DFT results

* Sn₂CdMgPb₂Se₆ in C2: mTASK m_e* 0.31 m_0